Calculated properties

With LDA, we obtain for neutral carbon in an interstitial position in monoclinic intermetallic Ca3Ga4Al2 (C2/m) (27 atoms per supercell) a density of states within about 0.4 eV of the Fermi level of 0.394 states/eV per atom.